1. low-density amorphous structure of InGaZnO₄ at 4.75 grams per cubic centimetre, O atom (bonded to 1 In and 2 Ga; 3.18 Å from the defect) at interstitial H (charge -1; as H on metal; nearest metals In at 1.9 Å, Zn at 1.9 Å, In at 2.3 Å, Ga at 3.1 Å and In at 3.3 Å): r2SCAN (remark: such values missed their lab check; a learned potential made the glass; usually not the lowest form at this charge; includes a lasting rearrangement of the glass) quadrupole coupling C_Q of ¹⁷O 6.07 MHz, field-gradient asymmetry η 0.26
2. Ge-doped wurtzite AlN with Ge on 18.8% of cation sites and charge-compensating vacancies on 6.25% of cation sites, stress-free, one quasi-random Al36Ge9N48 cell: r2SCAN+rVV10 longitudinal sound speed along c at open circuit 9.81 km/s